formula; symmetry; system; functional; remark; result; measured
hexagonal La2O3; P-3m1; vacancy of La next to a vacancy of O, charge -2, spin 1/2, on the O site with 4 La at a mean 2.39 Å, about Cs symmetry, nucleus: La with 7 O at 2.36 to 2.75 Å, 5.51 Å from the atom with the most spin; PBEsol on HSE06 geometries; the isotropic part lacks core polarization; "isotropic part of the ¹³⁹La hyperfine tensor 19.0 MHz; anisotropic ¹³⁹La hyperfine coupling constant b (A∥ = a + 2b) 0.38 MHz"; -
attack of H3PO4 on Si(OH)3-OGa(OH)2(H2O) (a cluster representing gallium silicate) that breaks the Si–O bond in water; -; 3 further explicit waters, etchant at 1 mol/L, associative path; LC-ωPBE-D3(BJ)/SMD//B3LYP-D4; "this method missed its lab check; in ωB97M-V/SMD it lies below a neighboring minimum, so is no barrier from that side; includes the metal's uptake of water; the metal may hold too few waters; forms with a further bridge, which can be much lower, were left out"; ΔG(isolated reactants → transition state 2) for cleavage of the Si–O bond at 25 °C 30.6 kJ/mol; -
perovskite-type CaHfO3; -; (110) film at +2% biaxial strain, space group Pnma; DD-PBE0 on r2SCAN+rVV10 geometries; not checked against measurements; theoretical E_gap 6.73 eV; -
interstitial O in amorphous In-Ga-Zn oxide (In:Ga:Zn = 3:2:1); -; at a site where it rests at charge 0 as a peroxide ion, with O bonded to In at 2.11 Å, In at 2.34 Å, In at 2.56 Å, and O bonded to In at 2.17 Å, In at 2.26 Å, In at 2.31 Å; HSE06; "a learned potential made the glass; not checked against measurements, and a related check on crystals missed; a single hole may be bound too weakly; one site in one model; includes a lasting rearrangement of the glass"; "(0/-) defect level below the bottom of the conduction band 0.63 eV; (-/2-) defect level below the bottom of the conduction band 1.32 eV; acceptor ionization energy (0/-) 1.87 eV; (-/2-) defect level above the top of the valence band 1.18 eV"; -
aqueous reaction in which water, with the help of ethane-1,2-diamine, splits the Si–O bond of Si(OSiH3)2(CH3)–OSiH3 (a cluster model of a low-dielectric-constant organosilicate); -; 3 further explicit waters, etchant at 1 mol/L, an alternative to the lowest path found, associative path; r2SCAN-D4/SMD//B3LYP-D4; this method missed its lab check; activation free energy at 25 °C (largest rise from the reactants or any earlier minimum) 67.4 kJ/mol; -
InMe3 adsorbed on Ge(100)-(2×1), with one OH and one H on each dimer, and every OH on the same side of the row; -; coverage 0.78 per nm², reacted: split into InC2H6 (on O) and CH3 (on Ge), 1 In-C bond opened; ωB97M-V//r2SCAN+rVV10; "not checked against measurements; other products may be lower"; E_ads for reactive adsorption from the gas phase (negative if exothermic) -1.57 eV; -
slab model of the monoclinic Hf0.5Zr0.5O2 (001) surface (P21/c, free-standing, 2 cation layers); -; Hf and Zr in alternate planes, with 2 × (O replaced by 2 F) on each face per 27 Å² cell; r2SCAN+rVV10; not checked against measurements; "mean bond length of F bound to 1 cation (at the face with the lower vacuum level) 1.89 Å; mean Bader charge of F bound to 1 cation (at the face with the lower vacuum level) -0.65 e; average M–F_2c bond length at the lower-vacuum-level surface 2.10 angstrom; average Bader charge of F bonded to 2 cations at the surface with the lower vacuum level -0.74 e; average M–O_3c bond length at the lower-vacuum-level surface 2.10 angstrom; average Bader charge of O bonded to 3 cations at the surface with the lower vacuum level -1.30 e"; -
wurtzite Al0.83Sc0.17N with 50% Ga on the cation sublattice; -; stress-free, one quasi-random Ga24Al16Sc8N48 cell; LDA; -; "lattice parameter a 3.186 angstrom; c-axis lattice parameter 5.091 angstrom"; -
wurtzite AlN; P63mc; interstitial C, charge -2; PBEsol; from a small supercell, whose images affect the defect strongly; "C self-force constant along the softest principal axis 16.8 eV/Å²; C self-force constant in the principal direction of intermediate stiffness 20.8 eV/Å²; on-site force constant of C along the stiffest direction 40.9 eV/Å²"; -
gas-phase dissociation SnMe(OMe)2 → Sn(OMe)2 + CH3; -; -; r2SCAN-D4//ωB97X-D3(BJ); not checked against measurements; BDE(0 K) 0.74 eV; -
homogeneous gas reaction in which RhCl(PF3) oxidatively adds H2O to afford RhH(OH)Cl(PF3); -; -; CCSD(T)//ωB97X-D3(BJ); "the same calculation in ωB97M-V missed its lab check on activation energies; its basis overbinds saddles with such heavy atoms, so the barrier is probably too low"; enthalpy barrier at 298 K with respect to the free reactants on the singlet potential energy surface -0.3 kJ/mol; -
bare W(110); -; "reaction Hf(NMe2)4 → C8H23HfN4* + H* (by C-H scission; Hf(NMe2)4 = tetrakis(dimethylamido)hafnium) at a full inhibitor layer of hexafluoroacetylacetone (enol) (bound by Hhfac → C5HO2F6* + ½ H2; 2.0 per nm²), less one molecule per cell,, 1.48 nm² cell"; optB88-vdW//r2SCAN+rVV10; not checked against measurements; "apparent activation energy relative to the separated reactants -0.76 eV; activation energy from the adsorbed state 0.71 eV; ΔETS = ETS(with inhibitor) − ETS(without inhibitor), best site on each surface 2.17 eV; reaction energy with the products still adsorbed, referenced to the separated reactants -2.43 eV"; -
MeSO3H adsorbed on TiN(111), with a full layer of O in the places of the next N; -; coverage 1.08 per nm², reacted: split into CH3SO3 (on Ti) and H (on O), 1 O-H bond opened; vdW-DF2; "not checked against measurements; an idealized termination; other products may be lower"; E_ads for reactive adsorption from the gas phase (negative if exothermic) -2.02 eV; -
loss of one H atom from adsorbed CH2CHCH to the Al/Rh-terminated RhAl(110) surface, leaving CHCHCH* and H*; -; -; rev-vdW-DF2; this method missed its lab check; reaction barrier measured from the adsorbed reactant 0.56 eV; -
reaction TiCl(NH2)3(g) → TiCl(NH2)2(g) + NH2(g); -; -; CCSD(T)//ωB97X-D3(BJ); "not checked against measurements; some of this molecule's thresholds have a large triples correction"; BDE(0 K) 3.73 eV; -
anatase TiO2; -; Y_Ti–N_O pair, charge +1, C1 symmetry; RPBE at r2SCAN's lattice; -; N–O bond length at the defect 1.354 angstrom; -
AgMo6Te6; #12; r2SCAN structure, axes b < c < a; HSE06 + Boltzmann transport with a constant mean free path; "not checked against measurements; without dispersion, so weakly bound layers or chains may lie too far apart"; "three-axis average of the transverse orbital MR at a field-mean free path product of 100 T nm 0.54 %; three-axis average of the transverse orbital MR at a field-mean free path product of 1000 T nm 25 %; orbital magnetoresistance with field parallel to current (average of three axes, B times mean free path = 100 T nm) 0.30 %; orbital magnetoresistance with field parallel to current (average of three axes, B times mean free path = 1000 T nm) 12 %"; -
P-4m2 Si3Ge doped with 1.5×10²¹ cm⁻³ As (4.17% of the Si sites); -; ordered alloy, periodic array of neutral dopants, site beside 2 Si and 2 Ge, at the undoped r2SCAN lattice, site symmetry mm2, no spin-orbit coupling; r2SCAN; "not checked against measurements; another form is close in energy, and other methods may prefer it; the sampled k-points may miss some valleys"; Fermi energy measured from the bottom of the conduction band in the dopant-free host with as many added electrons and a uniform neutralizing background 0.534 eV; -
hydroxylated (-111) face of monoclinic-phase HfO2 bearing 2.3 terminal and 2.3 bridging OH groups per square nanometer; -; C atom (bonded to H, 2 C and Ru, and to Hf of the surface) of intact adsorbed RuCp2, coverage 0.76 per nm²; r2SCAN+rVV10; -; "carbon–hydrogen bond length 1.08 angstrom; r(C-C) 1.44 angstrom; carbon–ruthenium bond length 2.18 angstrom; C–Hf bond length to the surface 2.86 angstrom; z coordinate relative to the highest non-hydrogen atom of the slab without adsorbate 1.2 angstrom"; -
amorphous indium gallium oxide with an atomic In:Ga ratio of 3:1; -; O atom (bonded to 3 In and 1 Ga at 1.92 to 2.41 Å), defect-free, quenched sample 4; r2SCAN with semicore states; "such values missed their lab check; a learned potential made the glass"; NQCC C_Q for ¹⁷O -4.01 MHz; -
VSi2; #180; (11-20) facet, outer planes as cut: VSi2/V2Si2/Si2/VSi2 at depths of 0.0/1.1/1.2/2.3 Å; optB88-vdW//rev-vdW-DF2; not checked against measurements; workfunction 4.55 eV; VSi2 (P6222): work function 3.2 eV (298 K)
gaseous ReBr4⁺; -; triplet, cation of: rhenium tetrabromide; ωB97X-D3(BJ); -; "stockholder (Hirshfeld) charge on Re 0.43 e; partial charge per Br atom (Hirshfeld) 0.14 e; Hirshfeld spin density on Re 1.32; Hirshfeld spin density on each bromine atom 0.17"; -
α-quartz SiO2; P3221; vacancy of O next to interstitial H, charge 0, spin 1/2, about C1 symmetry, nucleus: O with 2 Si at 1.62 to 1.64 Å, 1.64 Å from the atom with the most spin; HSE06; this charge is never the stable one; atomic p spin population ρp (PAW sphere) 0.052 electrons; -
gaseous Cu(CNMe); -; name: (methyl isocyanide)copper; binary-encounter-Bethe (BEB) theory on Hartree-Fock orbitals with an ωB97M-V threshold; "not checked against measurements; Hartree-Fock's electronic state may differ from DFT's"; "total electron impact ionisation cross-section at 50 eV 9.03 Å²; total electron impact ionisation cross-section at 70 eV 9.50 Å²; total electron impact ionisation cross-section at 100 eV 9.38 Å²; total electron impact ionisation cross-section at 200 eV 7.96 Å²; total electron impact ionisation cross-section at 500 eV 5.16 Å²; total electron impact ionisation cross-section at 1000 eV 3.31 Å²"; -
interstitial H near the interface of amorphous HfO2 on amorphous InGa3Zn2O8; -; 3.8 Å into the amorphous HfO2 from interface 2, bonded to 1 O at charge +1, bonded to 3 Hf at charge -1; TASK; "one site in one model; a metastable level in HSE06; includes a wider rearrangement of the stack; the same calculation in HSE06 missed its lab check"; (0/-1) charge transition level above the a-InGa3Zn2O8 VBM 1.07 eV; -
Si2H6 adsorbed on Si-terminated PtSi(011) (axes b < a < c); -; -; rev-vdW-DF2; this method missed its lab check; "adsorption energy E_ads (negative = bound) -0.35 eV; E_f (vs. SiH4(g), H2(g)) -0.24 eV"; -
first transition state in the aqueous cleavage of the In-O bond of [In(OH)3-OSi(OH)3]⁻ (a cluster model of a silicate of In) by HF; -; "3 further explicit waters, etchant at 1 mol/L, a path on which the metal first binds the new group; at this point: In-F forms"; B3LYP-D4/C-PCM; -; "In–O distance to the leaving group 2.054 angstrom; imaginary-mode frequency νi (magnitude) 84 cm^-1; forming In–F bond distance 2.909 angstrom; angle between the forming bond and the leaving-group bond 82 degrees"; -
IrO2; #136; -; RPBE on rescaled r2SCAN geometries; -; E_f -0.58 eV atom⁻¹; formation enthalpy -57.7 kcal/mol, or -0.834 eV/atom (TiO2 type, 298 K)
BN; #216; As_i, charge -1; PBEsol; from a small supercell, whose images affect the defect strongly; "As self-force constant along the softest principal axis 36.9 eV/Å²; As self-force constant in the principal direction of intermediate stiffness 47.6 eV/Å²; on-site force constant of As along the stiffest direction 50.4 eV/Å²"; -
amorphous indium gallium oxide with an atomic In:Ga ratio of 1:1; -; "In atom (bonded to 4 O; 1.82 Å from the defect) at an O vacancy holding one H (charge -1; as H on metal; the missing O was bonded to 3 In and 1 Ga; nearest metals Ga at 1.7 Å, In at 1.8 Å, In at 2.5 Å, Ga at 3.6 Å and Ga at 3.7 Å)"; r2SCAN; "such values missed their lab check, which had only other elements; a learned potential made the glass; metals trap two of the electrons, and in HSE06 such forms are almost never as stable as charge +1"; "¹¹⁵In quadrupolar coupling constant C_Q 296 MHz; ηQ 0.33"; -
hydrolytic splitting of the Ge–Ge bond of the Ge model cluster Ge(GeH3)(OH)2-GeH3 in water with the help of H3PO4; -; 3 further explicit waters, etchant at 1 mol/L, direct path with no adduct; ωB97M-V/C-PCM//B3LYP-D4; this method missed its lab check; "complexation free energy at 25 °C (reactant complex minus separated reactants) 15.3 kJ/mol; relative free energy of the post-cleavage intermediate carrying a new group on its center (25 °C, sum of isolated reactants set to zero) 142.4 kJ/mol; free energy of the second transition state (2 hydrogen transfers) with respect to the isolated reactants at 25 °C 152.0 kJ/mol; relative Gibbs energy of the post-reaction complex (25 °C, separated reactants as zero) 14.2 kJ/mol"; -
non-crystalline HfO2 layer over a non-crystalline In2O3 underlayer; -; "In atom (bonded to 4 O at 2.02 to 2.06 Å; 3.6 Å from the defect's centre; 2.7 Å into the amorphous In2O3 from the interface) at an O vacancy with added 2 H (charge +4; 0.3 Å into the amorphous In2O3 from the interface) in a stack"; PBEsol ΔSCF on HSE06 geometries; "atoms' shifts narrowly missed their lab check; one small model of the interface; includes a wider rearrangement of the stack; atoms move off their sites; the passivant doesn't stay bonded at the defect"; "EB − ⟨EB⟩ for In 3d (average taken inside the amorphous In2O3 without the defect) 0.44 eV; ΔE_init(In 3d) relative to the mean binding energy inside defect-free a-In2O3 0.40 eV; In 3d CLS, screening part (ref. mean line inside defect-free a-In2O3) 0.04 eV"; -